DFT results

Calculations on the production of OH⁻ plus V(OH) by dissociative attachment of a free electron to vapor-phase V(OH)<sub>2</sub> with ωB97M-V//ωB97X-D3(BJ) (remark: not checked against measurements) yield a thermochemical threshold energy at 0 K of 3.43 eV. Calculations on the gas-phase ion-pair formation e⁻ + CrS2 → CrS⁺ + S⁻ + e⁻ with ωB97M-V//ωB97X-D3(BJ) (remark: not checked against measurements; unsure, as CCSD(T) disagrees; spin-contaminated) yield a thermochemical threshold energy at 0 K of 8.58 eV. With r2SCAN-D4//ωB97X-D3(BJ), we obtain for the gas-phase dissociative electron attachment e⁻ + AlF3(CO) → AlF2(CO) + F⁻ (remark: not checked against measurements) a thermochemical threshold energy at 0 K of 3.26 eV. Calculations on the gas-phase dissociative electron attachment e⁻ + PH2(OSiMe3) → PH2⁻ + OSiMe3 with r2SCAN-D4//ωB97X-D3(BJ) (remark: not checked against measurements) yield a thermochemical threshold energy at 0 K of 2.54 eV. With r2SCAN-D4//ωB97X-D3(BJ), we obtain for the gas-phase dissociative electron attachment e⁻ + Rh(SiH3)(CO)2 → Rh(CO)2⁻ + SiH3 (remark: not checked against measurements) a thermochemical threshold energy at 0 K of 0.55 eV. With B2GP-PLYP-D3(BJ)//ωB97X-D3(BJ), we obtain for gas-phase negative ion formation via e⁻ + IrO<sub>2</sub>H<sub>2</sub> → IrO<sub>2</sub>H⁻ + H (remark: not checked against measurements) a thermochemical threshold energy at 0 K of -0.08 eV. Calculations on the gas-phase dissociative ionization e⁻ + (SiMeCl2)2 → SiMeCl2⁺ + SiMeCl2 + 2 e⁻ (parent molecule: 1,1,2,2-tetrachloro-1,2-dimethyldisilane) with ωB97M-V//ωB97X-D3(BJ) (remark: not checked against measurements) yield a thermochemical threshold energy at 0 K of 10.58 eV. With r2SCAN-D4//ωB97X-D3(BJ), we obtain for the gas-phase dissociative ionization e⁻ + Sn(iPr) → Sn⁺ + iPr + 2 e⁻ (remark: not checked against measurements) a thermochemical threshold energy at 0 K of 8.93 eV.